Computed values

OFR2 run on Ti4AlSiN2 (P-6m2) finished: N(E) within ~0.2 eV of EF = 0.457 states/eV per atom
HSE run on Cd2BiAsO6 (Cmc2_1), neutral Li_i center, pure-element reservoirs, 40-atom supercell (remark: doubtful: it includes the strain energy of another functional's geometry) finished: E_form = -0.09 eV
GGA-PBEsol run on Ti2MnPd9 (P4/mmm), neutral B_i center, pure-element reservoirs, 48-atom supercell finished: E_form = -0.31 eV
GGA-PBEsol run on HfZr6In (P-6m2), neutral Ne interstitial, 24-atom cell finished: N(E) within ~0.4 eV of EF = 0.967 states/eV per atom